tetragonal Pt₄B [I4₁/amd] / DFT-r2SCAN / avg. Bader charge (Pt) -0.20 e / avg. Bader charge (B) 0.81 e
Sr2FeSnO6 [P4/mmm] / r2SCAN+U / theoretical band gap Eg of the nonmetallic spin channel 1.40 eV
cubic Hf₃Si [Pm3̄n] / DFT-r2SCAN / bulk modulus B 123 GPa
LaCuSi3 [Cmmm] / DFT-r2SCAN / silicon 3p occupation number per atom 2.8 / centre of gravity of the occupied Si 3p states with respect to the Fermi energy -3.70 eV